DFT results

[TiO(C6H5O)(OH)3]2- (solvent: water), distorted square pyramidal, singlet, ligand bound by 1 phenolic O; ligand, in any protonation state: phenolate
functional: B3LYP-D4/C-PCM with no outer waters
bond length from Ti to the ligand's phenolic O: 2.033 Å
bond length from Ti to oxo: 1.694 Å
shortest bond length from Ti to hydroxide: 1.968 Å
longest bond length from Ti to hydroxide: 1.976 Å